First-principles data

Calculations on In2Li3 [R-3m, #166] with RPBE yield a ρλ figure of merit for c-axis transport of 21.18 10⁻¹⁶ Ω m².
With MS2, we obtain for BaPd2P2 [I4/mmm] (remark: doubtful: it includes the strain energy of another functional's geometry) a heat of formation of -0.67 eV per atom.